When the aqueous cleavage of the Si-Si bond of SiH2(OH)-Si(GeH3)3 (a cluster model of SiGe) by water (3 further explicit waters, in pure water, direct path with no adduct) is calculated with ωB97M-V/C-PCM//B3LYP-D4 (remark: this method missed its lab check; the change with temperature is unreliable), the lg(k/s⁻¹) per bond from Eyring theory in pure H2O at 80 °C is -2.6 and the lg(k/s⁻¹) per bond from Eyring theory in pure H2O at 160 °C is -1.5.

When the reaction of HF$_2$⁻(aq) with the low-k SiOCH model cluster Si(CH$_3$)$_3$-OH that cleaves the Si–O bond (3 more waters included explicitly, 1 mol dm⁻³ etchant, proceeds directly with no adduct) is calculated with r2SCAN-D4/SMD//B3LYP-D4 (remark: this method missed its lab check; the change with temperature is unreliable), the base-10 logarithm of the per-bond Eyring rate in s⁻¹ at 80 °C and an etchant concentration of 1 mol L⁻¹ is -0.1.